First-principles data

HfMnCo2 (space group Fm-3m) | r2SCAN | net magnetization 1.3 μB/atom
La$_{2}$Cu$_{2}$Ag$_{3}$ (space group C2/m) | r2SCAN | DOS(E$_{F}$) 0.58 per eV per atom
Cs$_{2}$LiCeCl$_{6}$ (space group Fm$\bar{3}$m) | r2SCAN+U shifted to the HSE06 gap | long-wavelength limit of the optical refractive index n$_{∞}$ 1.62 | clamped-ion dielectric permittivity ε(∞) 2.62 | refractive index at 589 nm 1.63 | Abbe no. 62 | energy at which direct absorption first reaches 1 per micrometre 6.16 eV | calculated E$_{onset}$ − E$_{g}$ 1.33 eV
KAgSbBr5 (space group C2/c) | r2SCAN+rVV10 | closest Ag–Br contact distance 2.66 Å | closest Sb–Br contact distance 2.79 Å | closest K–Br contact distance 3.21 Å
BaCu$_{2}$Si$_{2}$ (space group Cmcm) | r2SCAN | stiffness coefficient c$_{44}$ 40.8 GPa | stiffness coefficient c$_{55}$ 8.1 GPa | stiffness coefficient c$_{66}$ 30.4 GPa
HfTi2Mn (space group Immm) | r2SCAN | closest Ti–Mn contact distance 2.49 Å | closest Hf–Mn contact distance 2.77 Å
Ca3MnO4 (space group Pmmm) | r2SCAN+U | stiffness coefficient c$_{11}$ 236 GPa | stiffness coefficient c$_{12}$ 69.1 GPa | stiffness coefficient c$_{13}$ 74.7 GPa | stiffness coefficient c$_{22}$ 234 GPa | stiffness coefficient c$_{23}$ 68.7 GPa | stiffness coefficient c$_{33}$ 235 GPa
Er2CrS4 (space group Pca21) | r2SCAN shifted to the HSE06 gap | refractive index n along [100] at λ = 589 nm 3.44 | refractive index for 589 nm light polarised parallel to the b-axis 1.95 | refractive index for 589 nm light polarised parallel to the c-axis 2.71
LiI$_{7}$ (space group P$\bar{1}$) | r2SCAN+rVV10 | atomic volume 41 Å^3/atom
CdInAsS (space group R3m) | r2SCAN+rVV10 shifted to the HSE06 gap | n$_{⊥c}$ (λ = 589 nm) 3.11 | refractive index for 589 nm light polarised parallel to the c-axis 2.99
RbKCu$_{2}$F$_{8}$ (space group I$\bar{4}$) | r2SCAN | c-axis hole mass m$_{h}$,c 41 m0
SrNbVO$_{6}$ (space group P3) | r2SCAN | G 43.0 GPa | Young's modulus E 112 GPa | Poisson ratio 0.30 | calculated density 4.42 g/cm^3 | hydrostatic bulk modulus 87.0 GPa | universal anisotropy factor A$_{U}$ 1.6
CaPd2Zn2 (space group I4/mmm) | r2SCAN | average Ca Bader charge 1.44 e | average Pd Bader charge -0.96 e | average Zn Bader charge 0.23 e
Li$_{2}$CuCl$_{4}$ (space group C2/m) | HSE06 | calculated smallest direct gap 3.07 eV
K$_{4}$NaCuAs$_{2}$ (space group P6$_{3}$/mmc) | r2SCAN+rVV10 | m$_{e}$* (DOS) 0.26 m0 | electron effective density of states (Nc) at 300 K 3.4e+18 cm⁻³ | energy offset of the second conduction band from the first 0.80 eV | hole effective mass 3.2 m0 | density-of-states mass m$_{d}$* for holes 10 m0 | 300 K effective density of valence-band states N$_{V}$ 8.4e+20 cm⁻³
Sc$_{3}$MnIn$_{3}$Ge$_{2}$ (space group P$\bar{6}$2m) | r2SCAN | maximum ρλ over the transport axes 47.9 ×10⁻¹⁶ Ω m²